First-principles data

Na3U4O12 (space group Im-3), (110) surface / r2SCAN meta-GGA / surface energy σ: 0.94 J/m^2
Fe₅Co (space group Cmmm, #65), (021) slab / r2SCAN meta-GGA / surface energy σ: 2.76 J/m^2
Hf₂InN (space group P6₃/mmc, #194), (101̄2) slab / r2SCAN meta-GGA / surface energy σ: 1.69 J/m^2
NbGaGe (space group Cmcm), (131) surface / r²SCAN+rVV10 / surface energy σ: 1.74 J/m^2
FeGa (space group R3̄m, #166), (101̄0) slab / r2SCAN meta-GGA / surface energy σ: 1.57 J/m^2
TiCuAl (space group Amm2, #38), (013) slab / r2SCAN meta-GGA / surface energy σ: 1.99 J/m^2
Mo6Fe3NiN2 (space group P21), (10-1) surface / r2SCAN meta-GGA / surface energy σ: 2.70 J/m^2
TmNiGe₃ (space group Cmmm, #65), (131) slab, spin-restricted / r2SCAN meta-GGA / surface energy σ: 1.07 J/m^2
Sr4GaSb (space group Pnma), (101) surface / r²SCAN+rVV10 (remark: perhaps lowered by a distortion) / surface energy σ: 0.65 J/m^2
CaNiAl9 (space group P63/mmc), (10-11) surface, no spin / r2SCAN meta-GGA / surface energy σ: 0.93 J/m^2
γ-TiAl (space group P4/mmm, #123), (101) slab / r2SCAN meta-GGA / surface energy σ: 1.80 J/m^2
LaP5 (space group P21/m), (012) surface / r2SCAN meta-GGA / surface energy σ: 0.65 J/m^2
Ag₁₆Mg₇ZnGe₈O₃₂ (space group I4̄, #82), (213) slab / r2SCAN meta-GGA (remark: perhaps lowered by a distortion) / surface energy σ: 0.97 J/m^2
HfZnAl (space group Imma), (100) surface / DFT (PBEsol) / surface energy σ: 1.99 J/m^2
antiperovskite La₃SnC, (310) slab / r²SCAN+rVV10 / surface energy σ: 1.07 J/m^2
Ti₇V(CO₃)₁₆ (space group P1̄, #2), (11̄0) slab / r2SCAN meta-GGA (remark: may be polar) / surface energy σ: 0.64 J/m^2
Bi₂Ga₄O₉ (space group Pbam, #55), (021) slab / r2SCAN meta-GGA / surface energy σ: 1.04 J/m^2
Fe3CoGa (space group R-3m), (11-20) surface / r²SCAN+rVV10 / surface energy σ: 2.42 J/m^2
Fe5Ni (space group Cmmm), (110) surface / r2SCAN meta-GGA / surface energy σ: 2.60 J/m^2
TmPt₂Cu (space group P4/mmm, #123), (100) slab / r2SCAN meta-GGA / surface energy σ: 1.77 J/m^2
Bi3SbS6 (space group P21/m), (100) surface / r2SCAN meta-GGA / surface energy σ: 0.13 J/m^2
half-Heusler CePdBi, (110) slab / r²SCAN+rVV10 / surface energy σ: 1.18 J/m^2
CoNi₃Ge₄ (space group Pm, #6), (101) slab / r2SCAN meta-GGA / surface energy σ: 1.60 J/m^2
Ca3La4O9 (space group Cc), (110) surface / r2SCAN meta-GGA / surface energy σ: 1.07 J/m^2
Ni₃Ge₄ (space group C2/m, #12), (201̄) slab, spin-restricted / r2SCAN meta-GGA / surface energy σ: 1.22 J/m^2
orthorhombic LaGaO₃, (121) slab / r2SCAN meta-GGA / surface energy σ: 1.24 J/m^2
NaGeN (space group P6₃mc, #186), (101̄0) slab / r²SCAN+rVV10 / surface energy σ: 1.12 J/m^2
Sc₂Ge (space group Pnma, #62), (100) slab / r²SCAN+rVV10 / surface energy σ: 1.63 J/m^2
Pt5Ge2 (space group P4/mmm), (112) surface / r2SCAN meta-GGA (remark: perhaps lowered by a distortion) / surface energy σ: 1.36 J/m^2
Cu7Ag (space group Pmmm), (013) surface / r2SCAN meta-GGA / surface energy σ: 1.53 J/m^2
Pt₂SeS (space group P4̄m2, #115), (110) slab / r2SCAN meta-GGA / surface energy σ: 0.99 J/m^2
Gd2MoO6 (space group C2/c), (110) surface / r²SCAN+U / surface energy σ: 0.90 J/m^2